{"formula": "amorphous Si3N4 with 4.3 NH2 and 4.3 NH per nm²", "case": "reaction NH2* + toluidine → C7H8N* + NH3 (toluidine = p-toluidine), 1.16 nm² cell, gas at 10 Pa", "xc": "transition-state theory on ωB97M-V//r2SCAN+rVV10", "remark": "r2SCAN+rVV10 missed its lab check on sticking probabilities; crowded by its periodic images; its edge-sharing tetrahedra may be unusually reactive; one patch of a glass that a learned potential made; the slab has a lower form; with estimated vibrations", "log10(k/s⁻¹) from the adsorbed state at 250 °C": -6.7}
{"formula": "amorphous SiO2 with 4.1 OH per nm²", "case": "reaction O-[C4H12NSi]* + Ru(dmpd)2 → O-Ru(dmpd)* + [C4H12NSi]dmpd (Ru(dmpd)2 = bis(2,4-dimethylpentadienyl)ruthenium) at a full inhibitor layer of bis(dimethylamino)dimethylsilane (bound by SiMe2(NMe2)2 + H* → SiC4H12N* + C2H7N; 2.1 per nm²), 1.45 nm² cell, gas at 10 Pa", "xc": "transition-state theory on optB88-vdW//r2SCAN+rVV10", "remark": "not checked against measurements; a higher saddle may lie on the way; a spectator ligand has slipped on or left its metal; one patch of a glass that a learned potential made; the slab has a lower form; with estimated vibrations", "log10(k/s⁻¹) from the adsorbed state at 250 °C": -29.5}
{"formula": "pristine W(110)", "case": "reaction HfCp(NMe2)3 → Hf(C5H5)(NMe2)2* + NMe2* (HfCp(NMe2)3 = (cyclopentadienyl)tris(dimethylamido)hafnium) at a full inhibitor layer of butyl(dimethylamino)dimethylsilane (bound by SiMe2(nBu)(NMe2) → SiC8H20N* + ½ H2; 2.0 per nm²), 1.48 nm² supercell, gas pressure 10 Pa", "xc": "transition-state theory on optB88-vdW//r2SCAN+rVV10", "remark": "not checked against measurements; from a constrained structure, not a true saddle; with estimated vibrations", "log10(k/s⁻¹) from the adsorbed state at 250 °C": -36.1}
{"formula": "amorphous HfO2 with 6.7 OH per nm²", "case": "reaction MoO2Cl2 → MoO2Cl* + Cl*, 1.19 nm² cell, gas at 10 Pa", "xc": "transition-state theory on rev-vdW-DF2//r2SCAN+rVV10", "remark": "this method missed its lab check on sticking probabilities; a higher saddle may lie on the way; one patch of a glass that a learned potential made; other bonds change too; the saddle may be that of another motion", "log10(k/s⁻¹) from the adsorbed state at 250 °C": 12.0}
{"formula": "amorphous Al2O3 with 7.2 OH per nm²", "case": "reaction O-H* + MoO2Cl2 → O-MoO2Cl* + HCl at a full inhibitor layer of isopropanol (bound by iPrOH + OH* → C3H7O* + H2O; 3.6 per nm²), less one molecule per cell,, 1.11 nm² cell, gas at 10 Pa", "xc": "transition-state theory on optB88-vdW//r2SCAN+rVV10", "remark": "not checked against measurements; one patch of a glass that a learned potential made; the slab has a lower form; with estimated vibrations", "log10(k/s⁻¹) from the adsorbed state at 400 °C": 5.3}
{"formula": "bare Ru(0001)", "case": "reaction Ru(cymene)(chd) → Ru(cymene)* + chd* (Ru(cymene)(chd) = (1,3-cyclohexadiene)(p-cymene)ruthenium) at a full inhibitor layer of bis(dimethylamino)dimethylsilane (bound by SiMe2(NMe2)2 → SiC6H17N2* + ½ H2; 1.9 per nm²), 1.57 nm² cell, gas at 10 Pa", "xc": "transition-state theory on rev-vdW-DF2//r2SCAN+rVV10", "remark": "not checked against measurements; from a constrained structure, not a true saddle; the inhibitors move aside, over an unknown barrier; the top may be a constrained point on the way into the layer; with estimated vibrations", "log10(k/s⁻¹) from the adsorbed state at 250 °C": -30.6}
{"formula": "Cu₂O(100) surface bearing 5.6 bridging OH groups per nm², representing the native oxide of copper", "case": "reaction RuCpEt(CO)2 → C9H9O2Ru* + H* (by C-H scission; RuCpEt(CO)2 = dicarbonyl(cyclopentadienyl)(ethyl)ruthenium), 1.43 nm² supercell, gas pressure 10 Pa", "xc": "transition-state theory on HSE06-D3(BJ)//r2SCAN+rVV10", "remark": "r2SCAN+rVV10 missed its lab check on sticking probabilities; with estimated vibrations", "log10(k/s⁻¹) from the adsorbed state at 250 °C": 0.1}